gaseous GeH2 (name: germylene) was studied in binary-encounter-Bethe (BEB) theory on G0W0 levels//ωB97X-D3(BJ) (remark: not checked against measurements), where its electron energy at which the ionization cross section peaks equals 51 eV.